DFT results

Within r2SCAN, P at an interstitial site in Ta3W (Immm) (remark: sensitive to the k-mesh) is found to have a single-atom phosphorus binding energy in the host of -0.92 eV.